Within ωB97M-V//r²SCAN+rVV10, the reaction O-H* + HfCp(NMe2)3 → O-Hf(C5H5)(NMe2)2* + HNMe2 (HfCp(NMe2)3 = (cyclopentadienyl)tris(dimethylamido)hafnium) at a full inhibitor layer of bis(dimethylamino)dimethylsilane (bound by SiMe2(NMe2)2 + H* → SiC4H12N* + C2H7N; 2.1 per nm²) on OH-terminated amorphous SiO2 (4.1 OH nm⁻²) (surface cell area 1.45 nm²) (remark: not checked against measurements; an unconfirmed saddle; one patch of a glass that a learned potential made; the slab has a lower form) is found to have a transition-state energy (relative to the separated reactants) of -0.56 eV, an activation barrier (from the adsorbed state) of 0.37 eV and a shift of the transition-state energy by the inhibitor (inhibited less uninhibited surface, each at its best site) of 1.15 eV.